Simulation summary

Tetrakis(dimethylamido)hafnium adsorbed on a full inhibitor layer of benzaldehyde (bound by benzaldehyde → C7H5O* + ½ H2; 2.0 per nm²), less one molecule per cell, on bare (110) face of tungsten (1.48 nm² cell) was studied in optB88-vdW//r2SCAN+rVV10 (remark: not checked against measurements), where its ΔE$_{ads}$ for the molecularly adsorbed state (negative = stable) equals -1.93 eV.
Within r2SCAN+rVV10//rev-vdW-DF2, the reaction Ru(dmpd)* + O* → Ru(CH3C(CH)CHC(CH2)CH3)* + OH* on Ru(0001) (dmpd: 2,4-dimethylpentadienyl) (remark: this method puts whole depositions too far uphill) is found to have an energy of reaction with all species adsorbed separately of 0.47 eV.
(Be, Si)-codoped w-GaN with Be on 25% and Si on 25% of cation sites (stress-free, one quasi-random Ga24Be12Si12N48 cell, single domain) was studied in DFT-LDA (remark: not checked against measurements), where its piezoelectric stress coefficient e$_{33}$ equals 0.68 C/m², its piezoelectric stress coefficient e$_{31}$ equals -0.31 C/m², its piezoelectric stress coefficient e$_{15}$ equals -0.21 C/m² and its effective thin-film piezoelectric coefficient e$_{31}$,f equals -0.47 C/m².
Within r2SCAN meta-GGA, polar orthorhombic (Pca21) Hf0.5Zr0.5O2 with N on 1.56% of the anion sites and F on 1.56% of the anion sites (stress-free, one quasi-random Hf16Zr16O62NF cell) (remark: not checked against measurements) is found to have an a-axis lattice parameter of 5.267 Å, a unit-cell dimension along the b axis of 5.055 Å and a c-axis lattice constant of 5.087 Å.
cyclo[C(CH$_2$CH$_3$)(SiH$_2$)CHCHCHCH](ads) → cyclo[C(CH$_2$CH$_3$)(SiH)CHCHCHCH](ads) + H(ads) on the Ni-terminated (100) surface of δ-Ni$_2$Si, indexed with b < a < c was studied in r2SCAN+rVV10//rev-vdW-DF2 (remark: not checked against measurements), where its energy of reaction with all species adsorbed separately equals 0.00 eV.
Within RPBE//rev-vdW-DF2, the bond-breaking step that turns adsorbed SiH$_2$CH$_2$CHCH$_2$ into adsorbed SiHCH$_2$CHCH$_2$ plus hydrogen adatom on Ni/Si-terminated NiSi(111) (remark: not checked against measurements; the surface itself rearranges) is found to have an energy of reaction with all species adsorbed separately of -0.64 eV.
the reaction in water in which H$_2$O$_2$, acting with the F⁻ anion, oxidizes the Ge–Si bond of GeH$_2$(SiH$_3$)-SiH$_3$ (a molecular model of SiGe) (3 further explicit waters, etchant at 1 mol/L, its parts already together, an alternative to the lowest path found, multistep oxidation) was studied in r2SCAN-D4/SMD//B3LYP-D4 (remark: this method missed its lab check; ωB97M-V's barriers for Ge and SiGe are far above those from measured etch rates), where its Gibbs free energy barrier at 25 °C (largest rise from the reactants or any preceding minimum) equals 63.6 kJ mol⁻¹.
Within PBE0-D3(BJ)/SMD//B3LYP-D4, the aqueous cleavage of the Ge-O bond of GeCl3-OGeH3 (a cluster model of GeO2) by water (3 further explicit waters, in pure water, associative path) (remark: this method missed its lab check) is found to have a ΔG(separated reactants → reactant complex) at 25 °C of 26.2 kJ mol⁻¹, a ΔG(INT1, adduct) at 25 °C relative to separated reactants of 23.6 kJ mol⁻¹, a G(TS2) − G(separated reactants) for H transfer at 25 °C of 29.4 kJ mol⁻¹, a free energy of intermediate 2 (an adduct) with respect to the isolated reactants at 25 °C of 24.5 kJ mol⁻¹, a G(INT3, adduct) − G(separated reactants) at 25 °C of 27.1 kJ mol⁻¹ and a G(product complex) − G(separated reactants) at 25 °C of 20.4 kJ mol⁻¹.
Within HISS, a Sb-vacancy complex (Sb$_{\mathrm{Ge}}$–V$_{\mathrm{Ge}}$) in Ge (net spin 1 μB at charge 0 and 2 μB at charge -1) (remark: the spin is unsure; the carrier changes its orbital on the way; from an extrapolated curve; such barriers missed their lab check, and real ones can be far lower) is found to have a classical barrier to electron trapping by the defect in charge state 0, from configuration-coordinate curves of 1.42 eV and a classical barrier to hole trapping by the defect in charge state -1, from configuration-coordinate curves of 0.09 eV.
Cl on the O site in cubic Y$_2$O$_3$ in Ia$\bar{3}$, No. 206 was studied in HSE06 hybrid DFT (remark: a lower state may be missing; the carriers may be the host's own; a charge may not be stable; a further charge may be stable; this method missed its lab check), where its lowest value of q among the stable charge states equals -1 e.
Within ωB97M-V//r2SCAN+rVV10, tBuNH2 adsorbed on Si(100)-(2×1), with one OH and one H on each dimer, and every OH on the same side of the row (coverage 0.85 per nm², intact) (remark: not checked against measurements) is found to have an E$_{ads}$ (negative for stable adsorption) of -0.85 eV.
Within ωB97M-V/SMD//B3LYP-D4, Si-Si bond cleavage in Si(SiH$_3$)(OH)F-SiH$_3$ (a cluster model of silicon) by HF$_2$⁻ in aqueous solution (3 further explicit waters, etchant at 1 mol/L, associative path) (remark: this method missed its lab check; the change with temperature is unreliable) is found to have a Gibbs free energy barrier at 80 °C (largest rise from the reactants or any preceding minimum) of 62.1 kJ mol⁻¹ and a common logarithm of the transition-state theory (TST) rate per bond per second in 1 molar etchant at 80 °C of 3.7.
The F–vacancy complex (F$_{\mathrm{O}}$–V$_{\mathrm{Si}}$) in quartz (SiO$_2$) in P3$_2$21, No. 154 (charge -2, spin 1/2, about C1 symmetry, nucleus: Si with 4 O at 1.60 to 1.65 Å, 1.6 Å from the atom with the most spin) was studied in DD-PBE0 on HSE06 geometries (remark: HSE06, which gave the structure, may spread the hole too far), where its Voronoi spin population of the atom equals 0.002 electrons.
A Zn atom (bonded to 5 O; to 4 O without the defect; 2.40 Å from the defect) at an O vacancy holding two H (charge +2; as one H on metal and a hydroxyl; the missing O was bonded to 4 Zn; nearest metals Zn at 2.0 Å, Zn at 2.3 Å, Zn at 2.3 Å, Zn at 2.3 Å and Zn at 3.5 Å) in amorphous In-Ga-Zn-O (In:Ga:Zn = 1:1:4) was studied in r2SCAN meta-GGA (remark: not checked against measurements; a learned potential made the glass; without the cell's charged background, about 0.2 eV higher per unit of positive charge; with the core hole its sign may differ), where its initial-state zinc 1s core-electron binding energy minus its mean value in the film without defects equals 0.06 eV and its ΔE$_B$(Zn 1s, initial state) with respect to the same site in the defect-free cell equals 0.12 eV.
Within ωB97M-V without VV10//ωB97X-D3(BJ), gaseous CaCl (name: calcium monochloride) (remark: not checked against measurements) is found to have a static isotropic electronic polarizability α$_{iso}$ of 18.8 Å^3.
the gas-phase reaction SiF3(NCO) → SiF3 + NCO was studied in r2SCAN-D4//PBE0-D3(BJ) (remark: not checked against measurements), where its BDE_298 equals 511.9 kJ mol⁻¹.